Calculated properties

uncovered (0001) face of ruthenium, surface Ru atom (bonded to H and 9 Ru, and to S of the adsorbate; 0.1 Å above the adsorbate-free surface's top heavy atom) beside reacted PhSH (split into C6H5S (on Ru) and H (on Ru)), coverage 0.99 per nm² / PBEsol ΔSCF on r2SCAN+rVV10 geometries (remark: its lab check passed, but had no case like this; other products may be lower) / Fermi-referenced Ru 3d5/2 XPS binding energy calibrated to a single measured peak 279.80 eV / E<sub>B</sub>(Ru 3d5/2) − E<sub>B</sub>(substrate Ru 3d5/2) -0.20 eV